We ran r2SCAN meta-GGA on vanadium trialuminide [I4/mmm] (D022 structure, [100] tensile loading, all other stress components relaxed to zero) (remark: not checked against measurements; run without spin, though a magnetic state lies lower at the highest stress; in r2SCAN an instability sets in before the peak) and found that its engineering strain at the peak of the tensile stress–strain curve is 15 %.
We ran RPBE on indium nitride [P6_3mc] (wurtzite, uniaxial tension along [2-1-10], all other stress components relaxed) (remark: not checked against measurements) and found that its engineering strain at the peak of the tensile stress–strain curve is 22.5 %.
When ruthenium [Fm-3m] (stretched along [210], otherwise unconstrained) is calculated with DFT (PBEsol) (remark: not checked against measurements; in r2SCAN an instability sets in before the peak), the engineering strain at the peak of the tensile stress–strain curve is 16 %.
When nickel monoaluminide [Pm-3m] (stretched along [210], otherwise unconstrained) is calculated with r2SCAN meta-GGA (remark: not checked against measurements; in r2SCAN an instability sets in before the peak), the engineering strain at the peak of the tensile stress–strain curve is 40 %.
We ran r2SCAN meta-GGA on CdSe [P63mc] (wurtzite structure, in tension along [10-10], other stresses relaxed) (remark: not checked against measurements) and found that its engineering strain at the peak of the tensile stress–strain curve is 19.3 %.
We ran RPBE on Mo3Al [Pm-3n] (Cr3Si prototype, [110] tensile loading, all other stresses zero) (remark: not checked against measurements) and found that its engineering strain at the peak of the tensile stress–strain curve is 22.5 %.
We ran RPBE on nickel trialuminide [Pnma] (D0_11 (Fe3C-type), axes ordered c < a < b, [100] tensile loading, lateral stresses relaxed to zero) (remark: not checked against measurements) and found that its engineering strain at the peak of the tensile stress–strain curve is 11.4 %.
We ran DFT (PBEsol) on boron arsenide [F-43m] (stretched along [221], otherwise unconstrained) (remark: not checked against measurements) and found that its engineering strain at the peak of the tensile stress–strain curve is 17.5 %.
When vanadium [Im-3m] (stretched along [100], otherwise unconstrained) is calculated with r2SCAN meta-GGA (remark: not checked against measurements; in r2SCAN an instability sets in before the peak), the engineering strain at the peak of the tensile stress–strain curve is 17.5 %.
We ran RPBE on cobalt [P6_3/mmc] (stretched along [0001], otherwise unconstrained) (remark: not checked against measurements; in PBEsol an instability sets in before the peak) and found that its engineering strain at the peak of the tensile stress–strain curve is 25 %.
We ran RPBE on zinc sulfide [F-43m] (stretched along [110], otherwise unconstrained) (remark: not checked against measurements) and found that its engineering strain at the peak of the tensile stress–strain curve is 25 %.
We ran DFT (PBEsol) on indium arsenide [F-43m] (stretched along [221], otherwise unconstrained) (remark: not checked against measurements) and found that its engineering strain at the peak of the tensile stress–strain curve is 18.8 %.